[DFT-r2SCAN] Li3LaN2(011) in Pmc21: surface energy = 0.9 J/m2
[DFT-r2SCAN] TiBeP(11-20) in P63/mmc: work function = 4.5 eV
[r2SCAN+D4] Y2Cu2O2(OH)SeS in R-3m: energy of formation = -2.1 eV/atom
[DFT-r2SCAN] In2Ti4V2N5 in P-3m1: volume = 12 Å³/atom
[DFT-r2SCAN] KDySiO4 in Pnma: energy of formation = -3.2 eV/atom
[r2SCAN+rVV10] Rb15Ga(BF4)Br9Cl6 in R3m: hole self-trapping energy = 1.76 eV, depth of the self-trapped hole's level = 3.37 eV
[DFT-r2SCAN] Hf2GaAl in C2/m: spin polarisation of the current, negative for the minority spin = 0.00 %, lowest plasma frequency of any direction = 2.19 eV, highest plasma frequency of any direction = 3.86 eV, resistivity times mean free path = 21.3 10⁻¹⁶ Ω m², resistivity times mean free path, along the best axis = 13.7 10⁻¹⁶ Ω m², resistivity times mean free path, along the worst axis = 42.8 10⁻¹⁶ Ω m²
[r2SCAN+U] LuV2O6 in P-1: shear modulus = 68 GPa, Young's modulus = 168 GPa
[r2SCAN+rVV10] Na3As in Fm-3m, (311) surface: surface energy = 0.6 J/m2
[DFT-r2SCAN] GaCr(BO3)2 in R-3, neutral missing O atom, O-rich: defect formation energy = 6.4 eV
[DFT-r2SCAN] Bi4Ge3O12 in I-43d: mean electron mass = 1.75 m_e
[r2SCAN+U, at the ground state's structure] BaSi2O2N2 in Pbcn: estimated depth of Ce³⁺'s 5d level below the conduction band = 0.81 eV
[SCAN] YMn2Si2 in I4/mmm: net moment = 0.0 μB/atom
[DFT-HSE06] PbGe7O16 in P1, spin-paired calculation: energy of formation = -1.5 eV/atom
[r2SCAN+rVV10] Sc3Pb2N2 in P-3m1: net moment = 0.0 μB/atom
[r2SCAN+rVV10] Li3TlCd6In2Te4Se8(001) in P-4: surface energy = 0.4 J/m2